First-principles data

Formula; Symmetry; Theory; Cell volume per atom [Å^3/atom]
AuInSb; P3m1; SevenNet-l3i5 (machine-learned potential); 26.4